Q: What does r2SCAN meta-GGA give for SrCaCdF6 [P-31c]?
A: The energy separation between the two highest valence bands is 0.00 eV.

Q: What does HSE06 hybrid DFT give for C6H8B2O4 [P-1]?
A: The theoretical band-gap energy is 4.00 eV.

Q: What does r2SCAN meta-GGA give for Hf2FeCo [Fm-3m]?
A: The K0 is 157 GPa.

Q: What does r2SCAN meta-GGA give for Al6NbV [P4/mmm, no. 123]?
A: The opaque-surface solar absorptance α_sol is 47 %, the luminous transmittance of a 10 nm thick film is 15 %, the width of the hyperbolic frequency range is 0.00 eV and the absorptive part ε2 of the interband dielectric function averaged from 800 to 2500 nm is 15.

Q: What does r2SCAN meta-GGA give for B4CrMn [P6/mmm, no. 191]?
A: The K0 is 210 GPa.

Task: estimate the r2SCAN meta-GGA result for Mn3Sb2 [R-3m].
Answer: Mn 3d partial density of states at the Fermi level per eV per Mn atom 0.50, Sb 5s partial density of states at the Fermi level per eV per Sb atom 0.019 and Sb 5p partial density of states at the Fermi level per eV per Sb atom 0.30

Q: What does r²SCAN+rVV10 give for Bi2OY2 [C2/m, no. 12]?
A: The bare Drude plasma energy is 2.50 eV, the minimum principal-axis bare plasma energy ħω_p,min is 1.16 eV, the lowest plasmon frequency is 14.01 eV, the opaque-surface solar absorptance α_sol is 58 %, the luminous transmittance of a 10 nm thick film is 32 % and the width of the hyperbolic frequency range is 0.23 eV.

Q: What does r2SCAN meta-GGA give for CdO6Sr2U [P21/c, no. 14]?
A: The b-axis hole effective mass is 1.1 m₀, the effective mass of holes at 7° to the a-axis is 1.8 m₀ and the hole effective mass mh* at 7° from the (001) normal is 3.0 m₀.